DFT results

| formula | symmetry | method | average of the 6 shortest interatomic distances from the Cu site [Å] |
|---|---|---|---|
| tolbachite (CuCl2) | C2/m | rev-vdW-DF2 | 2.517 |
| monoclinic Cu2 Mg5 O7 | C2/m | PBEsol | 2.116 |